{"compound": "LuTe₂", "space_group": "P4/nmm", "method": "DFT (PBEsol)", "remark": "doubtful", "density of states within about 0.4 eV of the Fermi energy [states/eV per atom]": 0.149}
{"compound": "Ti2CN", "space_group": "P4/mmm", "system": "neutral Ti vacancy (next to 4 C and 2 N), 32-atom cell", "method": "DFT (PBEsol)", "density of states within about 0.4 eV of the Fermi energy [states/eV per atom]": 0.283}
{"compound": "Ni₇Au", "space_group": "Fm3̄m", "method": "DFT-LDA", "density of states within about 0.4 eV of the Fermi energy [states/eV per atom]": 1.576, "spin polarisation in the vicinity of the Fermi level [%]": -58.55, "highest spin magnetic moment among all atomic sites [μ_B]": 0.641}
{"compound": "BaSrTiNbO₆", "space_group": "Pmmm", "method": "r2SCAN meta-GGA", "density of states within about 0.4 eV of the Fermi energy [states/eV per atom]": 0.223}
{"compound": "Co2PtPdSi4", "space_group": "Pm", "system": "Ni substituting for Co (next to 2 Co, 2 Pt and 6 Si), 1 in 8", "method": "r2SCAN meta-GGA", "density of states within about 0.4 eV of the Fermi energy [states/eV per atom]": 0.238}
{"compound": "bcc W", "method": "DFT (PBEsol)", "density of states within about 0.4 eV of the Fermi energy [states/eV per atom]": 0.482}
{"compound": "Mo3ReS8", "space_group": "Pmm2", "system": "neutral S vacancy (site 4 of 4), 24-atom cell", "method": "TPSS", "density of states within about 0.4 eV of the Fermi energy [states/eV per atom]": 0.215}
{"compound": "TiVZn₆", "space_group": "P4/mmm", "method": "PBE+D3(BJ)", "density of states within about 0.4 eV of the Fermi energy [states/eV per atom]": 0.595}
{"compound": "NbW₂S₆", "system": "chlorine dopant on a sulfur site (next to 1 Nb and 2 W) in a sheet, site fraction 1/30", "method": "optB88-vdW", "density of states within about 0.4 eV of the Fermi energy [states/eV per atom]": 0.285}
{"compound": "TaMo₃S₅Te₃", "space_group": "Pm", "system": "neutral tantalum on the tellurium site (site 1 of 3), 24-atom simulation cell", "method": "PBE+D3(BJ)", "remark": "doubtful: the average over energy may be far from the value at the Fermi level itself, and can even change the other way", "density of states within about 0.4 eV of the Fermi energy [states/eV per atom]": 0.337}
{"compound": "ordered Ta₀.₅Nb₀.₅C", "space_group": "R3̄m", "system": "silicon dopant on a carbon site, site fraction 1/14", "method": "DFT (PBEsol)", "density of states within about 0.4 eV of the Fermi energy [states/eV per atom]": 0.340}
{"compound": "ScTaRu₂Si₂", "space_group": "Pmn2₁", "method": "r2SCAN+rVV10", "density of states within about 0.4 eV of the Fermi energy [states/eV per atom]": 0.429}
{"compound": "GaAlNAs", "space_group": "P3m1", "method": "WC", "density of states within about 0.4 eV of the Fermi energy [states/eV per atom]": 0.136}
{"compound": "ZrMoN₂", "space_group": "P6̄m2", "system": "chlorine dopant on a nitrogen site, site fraction 1/18", "method": "DFT (PBE)", "density of states within about 0.4 eV of the Fermi energy [states/eV per atom]": 0.484}
{"compound": "TiNb₄CN₄", "space_group": "C2/m", "system": "neutral niobium vacancy (next to 2 C and 4 N), 30-atom simulation cell", "method": "DFT (PBE)", "density of states within about 0.4 eV of the Fermi energy [states/eV per atom]": 0.380}
{"compound": "Ru", "space_group": "Fm3̄m", "system": "iron on a lattice site, site fraction 1/27", "method": "DFT-LDA", "density of states within about 0.4 eV of the Fermi energy [states/eV per atom]": 1.057, "spin polarisation in the vicinity of the Fermi level [%]": -1.79, "net magnetic moment of the simulation cell (spin only) [μ_B]": 0.836, "highest spin magnetic moment among all atomic sites [μ_B]": 1.229}
{"compound": "TaW₂Mo₂N₅", "space_group": "P3m1", "system": "neutral molybdenum vacancy (site 1 of 2), 40-atom simulation cell", "method": "r2SCAN+SOC", "density of states within about 0.4 eV of the Fermi energy [states/eV per atom]": 0.418}
{"compound": "CuMnSb", "space_group": "I4̄m2", "system": "cadmium dopant on an antimony site, site fraction 1/8", "method": "r2SCAN meta-GGA", "density of states within about 0.4 eV of the Fermi energy [states/eV per atom]": 0.259, "spin polarisation in the vicinity of the Fermi level [%]": -6.68, "net magnetic moment of the simulation cell (spin only) [μ_B]": 0.104, "highest spin magnetic moment among all atomic sites [μ_B]": 4.087}
{"compound": "AlBSb2", "space_group": "R3m", "system": "Si substituting for B, 1 in 7", "method": "revTPSS", "density of states within about 0.4 eV of the Fermi energy [states/eV per atom]": 0.168}
{"compound": "TaWSi4", "space_group": "F222", "method": "DFT (PBE)", "density of states within about 0.4 eV of the Fermi energy [states/eV per atom]": 0.380}
{"compound": "L10 NiFe", "system": "at a (001) biaxial strain of +0.75%", "experimental value": "unstrained Fe0.5Ni0.5 (alloy, Fm-3m): ordered moment = 2.54 μB (single crystal, for Fe, 300 K, disordered, neutron scattering)", "method": "WC", "density of states within about 0.4 eV of the Fermi energy [states/eV per atom]": 0.804, "spin polarisation in the vicinity of the Fermi level [%]": -31.25, "highest spin magnetic moment among all atomic sites [μ_B]": 2.608}
{"compound": "B20 NiSi", "space_group": "P213", "system": "Ir substituting for Ni, 1 in 16", "method": "optB86b-vdW", "remark": "doubtful: the average over energy may be far from the value at the Fermi level itself, and can even change the other way", "density of states within about 0.4 eV of the Fermi energy [states/eV per atom]": 0.351}
{"compound": "MoSi2-type Hf2Cu", "space_group": "I4/mmm", "system": "neutral Hf vacancy, under -1% of biaxial strain in the (001) plane, 27-atom cell", "method": "r2SCAN meta-GGA", "density of states within about 0.4 eV of the Fermi energy [states/eV per atom]": 0.662}
{"compound": "ordered WSe₀.₅Te₁.₅", "space_group": "Pm", "method": "optB88-vdW", "density of states within about 0.4 eV of the Fermi energy [states/eV per atom]": 0.267}